Ru(cyclo-CCHCHCHCHCH)* → Ru* + cyclo-CCHCHCHCHCH* on Ru(0001) by rev-vdW-DF2 => Ru-C bond length in the transition state (breaking bond) 2.73 Å, ν‡ (magnitude of the imaginary frequency, fixed slab) 62 cm-1, total net Bader charge of the adsorbed species in the TS geometry -0.57 e, zero-point vibrational energy correction to the forward reaction barrier -0.04 eV